First-principles data

Compound; Symmetry; Functional; Remark; Result
MoNb2Ba2KO9; Cmcm, No. 63; r2SCAN meta-GGA; -; cell volume per atom 13 Å³ per atom
VGd; C2/c, No. 15; r2SCAN meta-GGA; the magnetic order is undecided; "maximum local magnetic moment 7.60 μB; magnetisation μ_0M 1.55 T; modulus of the electron spin polarization P(E_F) 7 %"
TiScFeO5; P21/c, No. 14; r²SCAN+U; -; magnetic moment per atom 0.0 Bohr magnetons per atom
MnNH·NH3; P21/c, No. 14; r²SCAN+U+rVV10; -; formation energy per atom -0.4 eV atom⁻¹
KGaTe2; I-42d; r²SCANh; -; magnetic moment per atom 0.0 Bohr magnetons per atom
TiRu2P3; P21/c; r²SCAN+rVV10; -; formation energy per atom -0.8 eV atom⁻¹
NiCO3·5H2O; P1, No. 1; r²SCAN+rVV10; the magnetic order is undecided; magnetic moment per atom 0.1 Bohr magnetons per atom
RuOs2O6; P42/mnm; r2SCAN meta-GGA; -; magnetic moment per atom 0.0 Bohr magnetons per atom
AuCo3O6; C2/m, No. 12; HSE06 hybrid DFT; -; formation energy per atom -0.9 eV atom⁻¹
InZn3N3; P63/mmc, No. 194; r2SCAN meta-GGA; -; computed band gap 0.0 eV
MgAl2O4; Pmn21; DD-r²SCANH; -; offset of the lowest direct gap above the band gap computed with DD-r²SCANH 0.00 eV
InMo3N5; Pmm2; r2SCAN meta-GGA; -; formation energy per atom -0.4 eV atom⁻¹